| Formula | System | Method | Remark | Result |
|---|---|---|---|---|
| methylated amorphous SiO2 (a model of SiOCH), with 2.8 Si-CH3 and 1.4 OH per nm², carrying the product of O-H* + Ru(EtCp)(NC4H4) → O-Ru(EtCp)* + pyrrole | reaction Ru(EtCp)* + H2 → RuH* + EtCpH, 1.45 nm² slab cell, gas phase at 10 Pa | transition-state theory on rev-vdW-DF2//r2SCAN+rVV10 | not checked against measurements; from a constrained structure, not a true saddle; one patch of a glass that a learned potential made; the adsorbed and transition states count from slightly different forms of the surface; the reference surface relaxed to a lower form; the slab may have a lower form; with estimated vibrations | log10 of the net rate per site in s⁻¹, ignoring competing reactions (150 °C) -32.8; log10 of the net rate per site in s⁻¹, ignoring competing reactions (250 °C) -24.9; log10 of the net rate per site in s⁻¹, ignoring competing reactions (350 °C) -19.6; log10 of the net rate per site in s⁻¹, ignoring competing reactions (450 °C) -15.8 |
| amorphous Al$_2$O$_3$ with 7.2 OH per 100 Å² of surface | reaction O-H* + MoCl5 → O-MoCl4* + HCl at a full inhibitor layer of FC6H4NH2 (bound by FC6H4NH2 + OH* → C6H5NF* + H2O; 3.6 per nm²), 1.11 nm² slab cell, gas phase at 10 Pa | transition-state theory on optB88-vdW//r2SCAN+rVV10 | not checked against measurements; from a constrained structure, not a true saddle; one patch of a glass that a learned potential made; the adsorbed precursor is ionized, so this holds only at about one per cell; the slab has a lower form; with estimated vibrations | log10 of the net rate per site in s⁻¹, ignoring competing reactions (250 °C) -8.9; log10 of the net rate per site in s⁻¹, ignoring competing reactions (400 °C) -7.5; log10 of the net rate per site in s⁻¹, ignoring competing reactions (550 °C) -6.5 |
| bare W(110) | reaction Hf(NMe2)4 → C8H23HfN4* + H* (by C-H scission; Hf(NMe2)4 = tetrakis(dimethylamido)hafnium) at a full inhibitor layer of dichlorodimethylsilane (bound by SiMe2Cl2 → SiC2H6* + 2 Cl*; 2.0 per nm²), 1.48 nm² cell, gas at 10 Pa | transition-state theory on r2SCAN+rVV10 | not checked against measurements; assumes that the H is carried off; the inhibitors move aside, over an unknown barrier; with estimated vibrations | log10 of the net rate per site in s⁻¹, ignoring competing reactions (150 °C) -1.5; log10 of the net rate per site in s⁻¹, ignoring competing reactions (250 °C) -2.5; log10 of the net rate per site in s⁻¹, ignoring competing reactions (350 °C) -3.2 |
| bare Ru(0001) | reaction [C4H9S]* + HfCpCl3 → Cl* + [C4H9S]Hf(C5H5)Cl2 (HfCpCl3 = trichloro(cyclopentadienyl)hafnium) at a full inhibitor layer of butanethiol (bound by BuSH → C4H9S* + ½ H2; 5.7 per nm²), less one molecule per cell,, 1.57 nm² cell, gas at 10 Pa | transition-state theory on r2SCAN+rVV10 | not checked against measurements; from a constrained structure, not a true saddle; with estimated vibrations | log10 of the net rate per site in s⁻¹, ignoring competing reactions (150 °C) -13.9; log10 of the net rate per site in s⁻¹, ignoring competing reactions (250 °C) -11.6; log10 of the net rate per site in s⁻¹, ignoring competing reactions (350 °C) -10.1 |
| amorphous HfO$_2$ with 6.7 OH per 100 Å² of surface | reaction O-H* + HfCpCl3 → O-Hf(C5H5)Cl2* + HCl (HfCpCl3 = trichloro(cyclopentadienyl)hafnium) at a full inhibitor layer of acetylacetone (enol) (bound by Hacac + OH* → C5H7O2* + H2O; 3.3 per nm²), less one molecule per cell,, 1.19 nm² slab cell, gas phase at 10 Pa | transition-state theory on rev-vdW-DF2//r2SCAN+rVV10 | not checked against measurements; from a constrained structure, not a true saddle; one patch of a glass that a learned potential made; the inhibitors move aside, over an unknown barrier; the true top may be higher; with estimated vibrations | log10 of the net rate per site in s⁻¹, ignoring competing reactions (150 °C) -10.9; log10 of the net rate per site in s⁻¹, ignoring competing reactions (250 °C) -9.4; log10 of the net rate per site in s⁻¹, ignoring competing reactions (350 °C) -8.3 |
| bare (111) face of copper | reaction [C4H9S]* + Ru(EtCp)(NC4H4) → EtCp* + [C4H9S]Ru(NC4H4) (Ru(EtCp)(NC4H4) = (ethylcyclopentadienyl)(pyrrolyl)ruthenium) at a full inhibitor layer of butanethiol (bound by BuSH → C4H9S* + ½ H2; 6.1 per nm²), 1.48 nm² slab cell, gas phase at 10 Pa | transition-state theory on r2SCAN+rVV10 | not checked against measurements; a structure isn't fully relaxed; a surface atom is drawn up, over an unknown barrier; an inhibitor lifts off the surface, over an unknown barrier; from a constrained structure, not a true saddle; the final products' energy is unknown; with estimated vibrations | log10 of the net rate per site in s⁻¹, ignoring competing reactions (150 °C) -57.1; log10 of the net rate per site in s⁻¹, ignoring competing reactions (250 °C) -46.3; log10 of the net rate per site in s⁻¹, ignoring competing reactions (350 °C) -38.9 |
| amorphous MoO$_3$ with 4.1 OH per nm² (a model of molybdenum's native oxide) on which MoOF$_4$ has reacted with a surface O-H* to give O-MoOF$_3$* and HF | reaction MoOF3* + H2 → MoHF3(OH)*, 1.46 nm² slab cell, gas phase at 10 Pa | transition-state theory on r2SCAN+rVV10 | not checked against measurements; from a constrained structure, not a true saddle; one patch of a glass that a learned potential made; the precursor's own reaction is doubtful; the product can fall back, so it assumes a further step that takes 1 s; with estimated vibrations | log10 of the net rate per site in s⁻¹, ignoring competing reactions (150 °C) -22.3; log10 of the net rate per site in s⁻¹, ignoring competing reactions (250 °C) -20.0; log10 of the net rate per site in s⁻¹, ignoring competing reactions (350 °C) -18.4; log10 of the net rate per site in s⁻¹, ignoring competing reactions (450 °C) -17.3 |
| pristine (100) surface of TiN | reaction Ru(EtCp)(NC4H4) → Ru(EtCp)* + NC4H4* (Ru(EtCp)(NC4H4) = (ethylcyclopentadienyl)(pyrrolyl)ruthenium) at a full inhibitor layer of butanethiol (bound by BuSH → C4H9S* + ½ H2; 5.6 per nm²), 1.78 nm² slab cell, gas phase at 10 Pa | transition-state theory on optB88-vdW//r2SCAN+rVV10 | not checked against measurements; from a constrained structure, not a true saddle; its electronic state is in doubt; the final products' energy is unknown; the inhibitors move aside, over an unknown barrier; the reference layer relaxed to a lower form; with estimated vibrations | log10 of the net rate per site in s⁻¹, ignoring competing reactions (150 °C) -77.3; log10 of the net rate per site in s⁻¹, ignoring competing reactions (250 °C) -62.8; log10 of the net rate per site in s⁻¹, ignoring competing reactions (350 °C) -52.9 |
| native oxide of Co metal (wurtzite CoO(0001) model, 5.7 bridging OH groups per nm²) | reaction C2H5O* + H2O → EtOH + OH* at a full inhibitor layer of ethanol (bound by EtOH + OH* → C2H5O* + H2O; 5.7 per nm²), 1.40 nm² slab cell, gas phase at 10 Pa | transition-state theory on r2SCAN+rVV10 | this method missed its lab check on layers' densities and losses; includes a rearrangement of the surface; the loss may only thin the layer; the reference surface relaxed to a lower form | log10 of the net rate per site in s⁻¹, ignoring competing reactions (150 °C) 2.6; log10 of the net rate per site in s⁻¹, ignoring competing reactions (250 °C) 2.7; log10 of the net rate per site in s⁻¹, ignoring competing reactions (350 °C) 2.5; log10 of the net rate per site in s⁻¹, ignoring competing reactions (450 °C) 2.2 |
| H-terminated Si(100)-(2×1), one H per surface dimer atom | reaction Hf(OiPr)4 → HfC12H28O4(H)* (in which the surface's Si-H bond parts, with what it took from the surface in brackets; Hf(OiPr)4 = tetraisopropoxohafnium), 2.36 nm² slab cell, gas phase at 10 Pa | transition-state theory on rev-vdW-DF2//r2SCAN+rVV10 | this method missed its lab check on sticking probabilities; other bonds change too; the product can fall back, so it assumes a further step that takes 1 s; with estimated vibrations | log10 of the net rate per site in s⁻¹, ignoring competing reactions (150 °C) -12.4; log10 of the net rate per site in s⁻¹, ignoring competing reactions (250 °C) -13.3; log10 of the net rate per site in s⁻¹, ignoring competing reactions (350 °C) -13.8; log10 of the net rate per site in s⁻¹, ignoring competing reactions (450 °C) -14.2 |
| a-Si$_3$N$_4$ with an areal density of 4.3 per nm² for NH$_2$ and 4.3 per nm² for NH | reaction [C8H17O3P]H* + MoO2Cl2 → [C8H17O3P]MoO2Cl* + HCl at a full inhibitor layer of octylphosphonic acid (bound by OctPO3H2 + NH2* → PC8H18O3* + NH3; 4.3 per nm²), less one molecule per cell,, 1.16 nm² slab cell, gas phase at 10 Pa | transition-state theory on ωB97M-V//r2SCAN+rVV10 | not checked against measurements; a chelated product may be lower; an unconfirmed saddle; its edge-sharing tetrahedra may be unusually reactive; one patch of a glass that a learned potential made; the reference layer relaxed to a lower form; the separated products may be too high; the slab has a lower form; with estimated vibrations | log10 of the net rate per site in s⁻¹, ignoring competing reactions (250 °C) -0.1; log10 of the net rate per site in s⁻¹, ignoring competing reactions (400 °C) -0.3; log10 of the net rate per site in s⁻¹, ignoring competing reactions (550 °C) -0.4 |
| bare (110) face of molybdenum | reaction Si(OH)(OtBu)3 → Si(OH)(OtBu)2* + OtBu* (Si(OH)(OtBu)3 = tris(tert-butoxy)(hydroxy)silane) at a full inhibitor layer of butanethiol (bound by BuSH → C4H9S* + ½ H2; 5.9 per nm²), less one molecule per cell,, 1.54 nm² slab cell, gas phase at 10 Pa | transition-state theory on r2SCAN+rVV10 | not checked against measurements; a structure isn't fully relaxed; a surface atom is drawn up, over an unknown barrier; from a constrained structure, not a true saddle; the final products' energy is unknown; the inhibitors move aside, over an unknown barrier; with estimated vibrations | log10 of the net rate per site in s⁻¹, ignoring competing reactions (150 °C) -99.2; log10 of the net rate per site in s⁻¹, ignoring competing reactions (250 °C) -81.0; log10 of the net rate per site in s⁻¹, ignoring competing reactions (350 °C) -68.6 |
| 4H-SiC(0001), with one OH on each top Si atom | reaction O-H* + Ru(PhEt)(Et-chd) → O-Ru(PhEt)(Et-chd·H)* (Ru(PhEt)(Et-chd) = (1-ethyl-1,4-cyclohexadiene)(ethylbenzene)ruthenium), 0.98 nm² cell, gas at 10 Pa | transition-state theory on HSE06-D3(BJ)//r2SCAN+rVV10 | r2SCAN+rVV10 missed its lab check on sticking probabilities; a lower path may exist; crowded by its periodic images; on the hexagonally stacked one of this polytype's two terraces; the product can fall back, so it assumes a further step that takes 1 s | log10 of the net rate per site in s⁻¹, ignoring competing reactions (150 °C) -22.0; log10 of the net rate per site in s⁻¹, ignoring competing reactions (250 °C) -20.7; log10 of the net rate per site in s⁻¹, ignoring competing reactions (350 °C) -19.8; log10 of the net rate per site in s⁻¹, ignoring competing reactions (450 °C) -19.2 |